{"compound": "MgPd2Cu", "space_group": "P4/mmm", "system": "neutral palladium-site vacancy, vs. pure elements, 32 atoms/cell", "method": "DFT-HSE06", "remark": "doubtful: it includes the strain energy of another functional's geometry", "formation energy [eV]": 1.72}
{"compound": "Ta2Ru3In", "space_group": "P4/mmm", "system": "neutral indium-site vacancy, vs. pure elements, 24 atoms/cell", "method": "r2SCAN+SOC", "formation energy [eV]": 1.17}
{"compound": "TaNbO5", "space_group": "Pm", "system": "neutral lithium in an interstitial position, vs. pure elements, 28 atoms/cell", "method": "DFT-PBEsol", "formation energy [eV]": -1.85}
{"compound": "Cs2Li2ThSe4", "space_group": "C2/m", "system": "neutral selenium-site vacancy (4-fold site), vs. pure elements, 27 atoms/cell", "method": "PET-OMat-S (machine-learned potential)", "formation energy [eV]": 4.42}